Simulation summary

Formula & Case & Theory & Remark & Result \\
\hline
clean W(110) surface & reaction Hf(MeCp)2Me(OMe) → C14H19HfO* + H* (by C-H scission; Hf(MeCp)2Me(OMe) = methoxo(methyl)bis(methylcyclopentadienyl)hafnium) at a full inhibitor layer of acetic acid (bound by AcOH → C2H3O2* + ½ H2; 7.4 per nm²), less one molecule per cell,, surface cell area 1.48 nm², p = 10 Pa & transition-state theory on rev-vdW-DF2//r2SCAN+rVV10 & not checked against measurements; a product has no bond to the surface, and might desorb; an unconfirmed saddle; assumes that the H is carried off; with estimated vibrations & log10(net TOF / s⁻¹) at 150 °C, without competing reactions -26.9; log10(net TOF / s⁻¹) at 250 °C, without competing reactions -22.6; log10(net TOF / s⁻¹) at 350 °C, without competing reactions -19.6 \\
Al(CH$_{2}$CHCH$_{2}$)I$_{2}$ on the Al/Co-terminated (110) surface of CoAl & - & detailed balance with unit sticking on optB88-vdW//rev-vdW-DF2 & the same calculation in rev-vdW-DF2 missed its lab check on binding energies; an adsorbate has partly split; close to its periodic image, so may depend on the cell's size; some starts fell apart, so it may be short-lived & log10 of the desorption rate constant in s⁻¹ at 200 °C -15.1; log10 of the desorption rate constant in s⁻¹ at 300 °C -9.0; log10 of the desorption rate constant in s⁻¹ at 400 °C -4.8 \\
amorphous SiO$_{2}$ with 4.1 OH/nm² & reaction O-H* + Ru(EtCp)(NC4H4) → O-Ru(EtCp)* + pyrrole (Ru(EtCp)(NC4H4) = (ethylcyclopentadienyl)(pyrrolyl)ruthenium), supercell area of 1.45 nm² & HSE06-D3(BJ)//r2SCAN+rVV10 & not checked against measurements; one patch of a glass that a learned potential made; the slab has a lower form & ΔE$_{rxn}$ (separated reactants → adsorbed products) -0.64 eV; net reaction energy with reactants and products at infinite separation 0.67 eV; E(separated products) − E(separated reactants), with the surface annealed 0.48 eV; desorption energy E$_{des}$ of the gas-phase product 1.31 eV \\
amorphous InGaZnO4 & In atom (bonded to 6 O; 3.30 Å from the defect) at an O vacancy holding two H (charge 0; as two H on metals; the missing O was bonded to 2 In and 1 Zn; nearest metals In at 2.0 Å, In at 2.4 Å, Zn at 3.2 Å, Ga at 3.3 Å and Ga at 3.6 Å) & r2SCAN meta-GGA & not checked against measurements; a learned potential made the glass; with the core hole its sign may differ & initial-state contribution to the In 1s binding energy shift from the average over In atoms in the defect-free film -0.17 eV; initial-state In 1s core-level binding energy shift relative to the same atom in the defect-free structure -0.11 eV \\